r2SCAN gives KW2SbO8 (P1, #1) a density of 5.83 g/cm³, an energy above competing phases of 49 meV/atom and a cohesive energy of 5.63 eV/atom.
r2SCAN predicts that NbNi4Zn (F-43m, #216) has a density of 9.01 g/cm³, an energy above competing phases of 74 meV/atom, a cohesive energy of 4.62 eV/atom and a states at Fermi level of 0.72 per eV per atom.
r2SCAN gives Ti2TaVC4 (I-4m2) a density of 7.71 g/cm³, an energy above competing phases of 48 meV/atom, a cohesive energy of 7.37 eV/atom and a states at Fermi level of 0.30 per eV per atom.
r2SCAN predicts that BaLaAg2O4 (P4/mmm, #123) has a density of 7.21 g/cm³, an energy above competing phases of 101 meV/atom, a cohesive energy of 4.79 eV/atom and a states at Fermi level of 0.11 per eV per atom.
r2SCAN predicts that Cs2BiVO4(O2) (P212121) has a density of 4.83 g/cm³, an energy above competing phases of 99 meV/atom and a cohesive energy of 4.36 eV/atom.
r2SCAN predicts that Ti4N3 (P2/c, #13) has a density of 5.13 g/cm³, an energy above competing phases of -3 meV/atom, a cohesive energy of 6.50 eV/atom and a states at Fermi level of 0.44 per eV per atom.
r2SCAN+U predicts that Cs3Cu5O4 (P21) has a density of 4.69 g/cm³ and an energy above competing phases of 15 meV/atom.
r2SCAN gives La4Hf3O12 (R-3, #148) a density of 8.21 g/cm³, an energy above competing phases of 37 meV/atom and a cohesive energy of 7.42 eV/atom.
r2SCAN predicts that NbSiSb (P4/nmm, #129) has a density of 7.35 g/cm³, an energy above competing phases of -28 meV/atom, a cohesive energy of 5.01 eV/atom and a states at Fermi level of 0.16 per eV per atom.
r2SCAN predicts that LaSn3As4 (R-3m, #166) has a density of 6.48 g/cm³, an energy above competing phases of 113 meV/atom, a cohesive energy of 3.53 eV/atom and a states at Fermi level of 0.61 per eV per atom.
r2SCAN gives Dy2RhAg (Fm-3m, #225) a density of 10.38 g/cm³, an energy above competing phases of 26 meV/atom and a states at Fermi level of 0.57 per eV per atom.
r2SCAN gives ReAl2Si (P42/mnm, #136) a density of 6.30 g/cm³, an energy above competing phases of 168 meV/atom and a cohesive energy of 5.08 eV/atom.
r2SCAN gives Y8N7 (Fm-3m, #225) a density of 5.69 g/cm³, an energy above competing phases of 20 meV/atom, a cohesive energy of 6.25 eV/atom and a states at Fermi level of 0.16 per eV per atom.
r2SCAN predicts that Re3Ru2OsB9 (P63mc, #186) has a density of 12.20 g/cm³, an energy above competing phases of 14 meV/atom, a cohesive energy of 7.00 eV/atom and a states at Fermi level of 0.27 per eV per atom.
Measurements on LaN (Fm-3m) find a density of 6.85 g/cm³ (cubic, theoretical density) and a cohesive energy of 1205 kJ/mol (heats of formation). r2SCAN predicts that rock salt lanthanum nitride (Fm-3m, #225) has a density of 6.80 g/cm³, an energy above competing phases of 12 meV/atom and a cohesive energy of 5.88 eV/atom.
r2SCAN gives CdSiSb2 (I-42d, #122) a density of 5.26 g/cm³, an energy above competing phases of 61 meV/atom and a cohesive energy of 2.70 eV/atom.